crystal & symmetry & system & method & remark & result \\
\hline
monoclinic Ga2O3 & - & C interstitial (C_i), charge +1, spin 1/2, about C1 symmetry, nucleus: Ga with 3 O at 1.82 to 1.86 Å and 1 C at 1.89 Å, 1.89 Å from the atom with the most spin & PBEsol on HSE06 geometries & this charge is never the stable one; the sign means little, as η is near 1 & quadrupole coupling eQVzz/h of ⁶⁹Ga -31.6 MHz \\
wurtzite GaN & P63mc & F on N's site next to Zn on Ga's site, charge 0, spin 1/2, about C1 symmetry, nucleus: Ga with 4 N at 1.94 to 1.95 Å, 3.15 Å from the atom with the most spin & r2SCAN on HSE06 geometries & this charge is never the stable one & quadrupole coupling eQVzz/h of ⁶⁹Ga 2.36 MHz; net spin on the atom (in its Voronoi cell) 0.010 electrons \\